First-principles data

Calculations on an O vacancy with added 2 H near the interface of amorphous HfO2 on amorphous SiO2 (0.8 Å into the amorphous SiO2 from interface 1) with hybrid DFT (HSE06) (remark: one site in one model; this method missed its lab check) yield an isotropic Hf-177 hyperfine coupling of the atom with the most spin (charge state +1) of 172.7 MHz.